First-principles data

Task: estimate the r²SCAN result for a Zn atom (neighbours O at 1.89, 1.91 and 1.92 Å; nearest metal Zn at 2.85 Å; 2.32 Å from the defect) at an O vacancy (charge +2; the missing O was bonded to 1 In, 1 Ga and 1 Zn; nearest metals In at 2.2 Å, Zn at 2.3 Å, Ga at 2.8 Å, Zn at 3.1 Å and Zn at 3.4 Å) in amorphous oxide with a metal composition of In:Ga:Zn = 1:1:4 (remark: not checked against measurements; a learned potential made the glass; without the cell's charged background, about 0.2 eV higher per unit of positive charge; with the core hole its sign may differ).
Answer: initial-state Zn 1s binding-energy shift (relative to its element's mean in the defect-free film) 0.93 eV and initial-state Zn 1s binding-energy shift (relative to the same atom without the defect) 0.85 eV